Calculated properties

1. Ni7Al (space group I4/mmm), biaxial ε_∥ = -1.5%, (100) plane: PET-OMat-S (machine-learned potential) softest optical mode frequency at q = 0 (negative if unstable) 149.2 1/cm
2. MgLuCu2 (space group Fm-3m): DFT-LDA softest optical mode frequency at q = 0 (negative if unstable) 97.72 1/cm